Calculated properties

Bi2 S1 Se2, two-dimensional structure / r2SCAN+rVV10 / CBM depth below vacuum: 4.97 eV
Sb1 Sc1 Se2 Te1, two-dimensional structure, bilayer, 180° twist, Te on top of Se / revTPSS (remark: doubtful) / CBM depth below vacuum: 3.94 eV
S1 Se1 Si1, two-dimensional structure, bilayer, 180° twist, Se on top of Si / HSE06@PBE (remark: doubtful) / CBM depth below vacuum: 5.29 eV
In1 Te1, two-dimensional structure, bilayer, 180° twist, Te above a hollow site / HSE06 hybrid DFT / CBM depth below vacuum: 3.81 eV
C1 Ge1, two-dimensional structure, 2L, parallel orientation, C eclipsing C / DFT-LDA / CBM depth below vacuum: 3.35 eV
CdCl2, sheet, two layers, turned 180°, Cl over Cl / HSE03 / CBM depth below vacuum: 3.79 eV
ordered GaTe₀.₅Se₀.₅, two-dimensional structure, parallel bilayer, Se-on-Te stacking / PBE+D3(BJ) (remark: doubtful) / CBM depth below vacuum: 3.83 eV
Sb2 Se1 Te2, two-dimensional structure, bilayer, parallel stacking, Se above subsurface Te / PBE+D3 (remark: doubtful) / CBM depth below vacuum: 3.82 eV